First-principles data

PET-OMAD-S (machine-learned potential) gives scandium aluminum nitride (Sc3AlN4) [Pm-3m, #221] a highest Γ-point phonon frequency of the simulation cell of 572.9 1/cm and an E_mix (ref. ScN and AlN, both Fm-3m) of 126.3 meV per atom.

DFT-PBEsol gives yttrium scandium indium nitride (Y5Sc3In4N12) [I-4m2, #119] a CBM effective mass of 0.22 m₀.

DFT-PBEsol gives a neutral missing Al atom (4-fold site) in scandium aluminum carbide (ScAl3C3) [P63/mmc, #194] (42-atom cell, chemical potentials of the pure elements) (remark: doubtful) a defect formation enthalpy ΔHf of 5.51 eV.

r2SCAN+D3(BJ) predicts that Cl substituting for S (site 3 of 3) in Hf3Zr2S3Se7 [P3m1] (1 in 9) has a substitutional energy of 0.16 eV.

DFT-r2SCAN gives the (0001) surface of ScInO3 [R-3] (9.6 Å film) a surface energy of 1.36 J m-2.

PBE+D3(BJ) predicts that a neutral missing Ta atom in tantalum tungsten selenide (TaWSe4) [P-6m2, #187] (24 atoms per supercell) has an average outward breathing displacement of the defect's nearest neighbours of 0.006 Å and a displacement d_max of the most displaced host atom of 0.088 Å.

AM05 gives the (001) surface plane of Mg-Al compound MgAl4 [C2/m, #12] (thickness t = 6.2 Å) a density of states within about 0.2 eV of the Fermi energy of 0.454 states/eV per atom.

DFT-PBE gives the S1 Sb2 Te2 (010) surface [C2/m, #12] (thickness t = 6.2 Å) an EA of 4.49 eV.